First-principles data

* fluorine adatom on copper (111): transition-state theory on PBEsol with r2SCAN+rVV10's prefactor (remark: the same calculation in r2SCAN+rVV10 missed its lab check on barriers) jump rate per path along the easiest diffusion direction at 25 °C 7.7e+10 s⁻¹, jump rate per path along the easiest diffusion direction at 100 °C 1.7e+11 s⁻¹
* single Cu adatom on one layer of pseudomorphic Au on Ru(0001): transition-state theory on PBEsol with r2SCAN+rVV10's prefactor (remark: not checked against measurements; the added element's arrangement is assumed; only a scale, as the barrier is under 3 kT) jump rate per path along the easiest diffusion direction at 250 °C 2.1e+11 s⁻¹, jump rate per path along the easiest diffusion direction at 400 °C 3.5e+11 s⁻¹
* single ruthenium adatom on Ta(110) whose surface layer is a quarter Al: transition-state theory on r2SCAN+rVV10 (remark: not checked against measurements; the added element's arrangement is assumed) jump rate per path along the easiest diffusion direction at 25 °C 7e-08 s⁻¹, jump rate per path along the easiest diffusion direction at 100 °C 0.00063 s⁻¹, jump rate per path along the easiest diffusion direction at 250 °C 21 s⁻¹, jump rate per path along the easiest diffusion direction at 400 °C 6500 s⁻¹
* lone Rh adatom on Rh(111) precovered with 0.25 ML of C: transition-state theory on PBEsol (remark: not checked against measurements; the search for paths was incomplete; the added element's arrangement is assumed) jump rate per path along the easiest diffusion direction at 25 °C 2.4e-15 s⁻¹, jump rate per path along the easiest diffusion direction at 100 °C 7.3e-10 s⁻¹, jump rate per path along the easiest diffusion direction at 250 °C 0.0013 s⁻¹, jump rate per path along the easiest diffusion direction at 400 °C 3.8 s⁻¹
* tungsten adatom on molybdenum (110): transition-state theory on r2SCAN+rVV10 (remark: this method missed its lab check on barriers) jump rate per path along the easiest diffusion direction at 25 °C 1.3 s⁻¹, jump rate per path along the easiest diffusion direction at 100 °C 360 s⁻¹, jump rate per path along the easiest diffusion direction at 250 °C 210000 s⁻¹, jump rate per path along the easiest diffusion direction at 400 °C 7e+06 s⁻¹
* single copper adatom on Co(0001) whose surface layer is a quarter Al: transition-state theory on r2SCAN+rVV10 with RPBE's prefactor (remark: not checked against measurements; the added element's arrangement is assumed) jump rate per path along the easiest diffusion direction at 25 °C 150000 s⁻¹, jump rate per path along the easiest diffusion direction at 100 °C 4e+06 s⁻¹, jump rate per path along the easiest diffusion direction at 250 °C 1.6e+08 s⁻¹, jump rate per path along the easiest diffusion direction at 400 °C 1.3e+09 s⁻¹
* single copper adatom on W(110) whose surface layer is a quarter Ga: transition-state theory on PBEsol with r2SCAN+rVV10's prefactor (remark: not checked against measurements; the added element's arrangement is assumed) jump rate per path along the easiest diffusion direction at 25 °C 430 s⁻¹, jump rate per path along the easiest diffusion direction at 100 °C 35000 s⁻¹, jump rate per path along the easiest diffusion direction at 250 °C 5.4e+06 s⁻¹, jump rate per path along the easiest diffusion direction at 400 °C 8.8e+07 s⁻¹
* lone Al atom adsorbed on H-covered Si(100)-2×1 (two H per dimer, one on each Si atom): transition-state theory on r2SCAN+rVV10 (remark: this method missed its lab check on barriers; may depend on the cell and k-mesh; only a scale, as the barrier is under 3 kT) jump rate per path along the easiest diffusion direction at 100 °C 1.8e+11 s⁻¹, jump rate per path along the easiest diffusion direction at 250 °C 3.8e+11 s⁻¹, jump rate per path along the easiest diffusion direction at 400 °C 5.9e+11 s⁻¹
* single Ru adatom on a pseudomorphic Ru monolayer on Ir(111): transition-state theory on PBEsol with r2SCAN+rVV10's prefactor (remark: not checked against measurements; the added element's arrangement is assumed) jump rate per path along the easiest diffusion direction at 25 °C 590 s⁻¹, jump rate per path along the easiest diffusion direction at 100 °C 53000 s⁻¹, jump rate per path along the easiest diffusion direction at 250 °C 9e+06 s⁻¹, jump rate per path along the easiest diffusion direction at 400 °C 1.6e+08 s⁻¹